Q: What does optB88-vdW give for the neutral hafnium vacancy (VHf) in ordered Hf$_{0.5}$Zr$_{0.5}$ [P$\bar{6}$m2] (Hf-rich environment, 36 atoms per supercell) (remark: doubtful: it includes the strain energy of another functional's geometry)?
A: The defect formation energy is 2.25 eV.

Task: estimate the DFT (PBE) result for V substituting for Nb in Nb2C [P-3m1] (1 in 18).
Answer: density of states within about 0.4 eV of the Fermi energy 0.518 states/eV per atom

Q: What does PET-OMAD-S (machine-learned potential) give for CdP$_{2}$ [I4$_{1}$22]?
A: The maximum phonon frequency at Γ (simulation cell) is 447.1 cm⁻¹.

Task: estimate the DFT (PBEsol) result for the (100) facet of BiVO$_{4}$ [P4/nbm] (thickness t = 11.2 Å).
Answer: CBM depth below vacuum 5.37 eV

Q: What does rev-vdW-DF2 give for PtSSe [C2/m]?
A: The mean interlayer d-spacing is 4.954 Å.

Task: estimate the DFT (PBEsol) result for the (010) facet of ZrTiNbN$_{3}$ [Imm2] (thickness t = 8.9 Å).
Answer: WF 2.74 eV

Task: estimate the MACE-MPA-0 (machine-learned potential) result for Ga substituting for Si in alpha-cristobalite SiO2 [P41212] (1 in 8).
Answer: ΔE$_{sub}$ 4.67 eV

Q: What does DFT (PBEsol) give for Zn substituting for Cu in Cs2CuNbSe4 [Fddd] (25% Zn)?
A: The unit cell dimension a is 5.844 Å, the b is 14.29 Å, the lattice parameter c is 25.17 Å, the average nearest-neighbor distance at the 4-coordinate dopant site is 2.437 Å and the change in average atomic volume is 0.989 %.

Q: What does DFT (PBE) give for the (100) facet of tetragonal SrTiO$_{3}$ (thickness t = 11.1 Å)?
A: The E$_{surf}$ is 0.87 J/m2.

Q: What does DFT (LDA) give for NbC [P6$_{3}$/mmc]?
A: The calculated bandgap is 0.00 eV.
Measurements on NbC (NaCl type, Fm-3m) find a band gap of 0 eV (a metal, no gap).

Task: estimate the PET-OMAD-S+D3(BJ) (machine-learned potential) result for ordered BeBr$_{0.5}$Cl$_{1.5}$ [Cm].
Answer: ΔE$_{f}$ -1.43 eV/atom

Task: estimate the HSE06@PBE result for AlInN2 [R3m].
Answer: calculated minimum direct band gap 1.908 eV
As measured, Al0.5In0.5N (alloy, wurtzite, P63mc) has an optical gap of 2.56 eV (film, sputtered on sapphire, degenerate n-type 10^20-10^21 cm-3, Burstein-Moss shifted).

Task: estimate the PET-MAD-S 1.6 (machine-learned potential) result for the (100) surface of In2BP2As [I-4m2] (3.8 Å film).
Answer: E$_{surf}$ 0.41 J/m2

Task: estimate the DFT (PBEsol) result for the (100) facet of Hf$_{2}$TiN$_{3}$ [C2/m] (thickness t = 6.6 Å) (remark: doubtful).
Answer: density of states within about 0.2 eV of the Fermi energy 0.374 states/eV per atom

Q: What does WC give for the neutral tellurium vacancy (VTe) (next to 1 S) in a sheet of ordered HfTe$_{1.5}$S$_{1.5}$ (32 atoms per supercell, pure elements as reference) (remark: doubtful: it includes the strain energy of another functional's geometry)?
A: The defect formation energy is 0.02 eV.

Task: estimate the HSE06@PBE result for the (10$\bar{1}$0) facet of GaAl$_{5}$N$_{6}$ [P31m] (thickness t = 4.7 Å).
Answer: calculated bandgap 3.11 eV